Q: What does LAK with a full core hole on r2SCAN geometries give for an O atom (neighbours Ga at 1.84 Å (which has 4 O), Ga at 1.85 Å (4 O), Zn at 2.05 Å (5 O); 3.44 Å from the defect) at an O vacancy (charge 0; the missing O was bonded to 2 In and 1 Ga; nearest metals In at 1.5 Å, In at 2.0 Å, Ga at 2.9 Å, Ga at 3.2 Å and In at 3.2 Å) in low-density non-crystalline InGaZnO4 (mass density 5.53 g/cm³) (1 eV broadening, energy scale calibrated to ZnO's measured peak) (remark: not checked against measurements; a learned potential made the glass)?
A: The O K-edge XANES peak height (absolute cross section, peak 1 of 4) is 1.12 Mb, the maximum cross-section σ_max of O K-edge absorption peak 2 of 4 is 0.82 Mb, the σ_abs at the 3rd of 4 O K-edge peaks is 0.56 Mb and the σ_peak (O K-edge, peak 4 of 4) is 0.41 Mb.